Calculated properties

1. K5PS in P4/mmm: SCAN theoretical direct gap Eg,dir 1.035 eV
2. ZnCd5S4Se2 in Cm: GW (G₀W₀@r2SCAN) theoretical direct gap Eg,dir 2.022 eV
3. Sr6ZrO8 in Fm-3m, at 4 GPa: HSE06 theoretical direct gap Eg,dir 5.456 eV
4. SiC in Pnnm, at 9 GPa: r²SCAN theoretical direct gap Eg,dir 2.276 eV [experiment: SiC (3C, F-43m) at ambient pressure: smallest direct gap = 6.0 eV (298 K)]
5. antifluorite Sr2Si, +1.6% biaxial strain in the (001) plane, other dimensions held: HSE06 theoretical direct gap Eg,dir 0.779 eV
6. HfZr3S3Se5 in P3m1: HSE06+D3(BJ) theoretical direct gap Eg,dir 1.619 eV, hole eff. mass (directional harmonic avg.) 0.275 m_e, polycrystalline shear modulus in the Voigt-Reuss-Hill approximation 32.06 GPa, aggregate Young's modulus Y (VRH) 77.49 GPa, elastic stiffness c11 138.1 GPa, elastic stiffness c12 26.68 GPa
7. Rb3AuBr2 in I4/mmm: HSE06 theoretical direct gap Eg,dir 3.488 eV
8. Hf2GeN4 in P-3m1: HSE06 theoretical direct gap Eg,dir 1.328 eV
9. B2NP in Pmn2_1, -2.25% uniaxial strain along [010], other dimensions held: GLLB-SC theoretical direct gap Eg,dir 1.211 eV
10. Zn3S2Se in R3m: mBJ theoretical direct gap Eg,dir 3.091 eV
11. Bi2O3 in Fdd2: HISS theoretical direct gap Eg,dir 3.065 eV [experiment: Bi2O3 (β, tetragonal, P-421c): band gap = 2.58 eV]
12. Al2AsBi in I-42d: LC-ωPBE theoretical direct gap Eg,dir 5.499 eV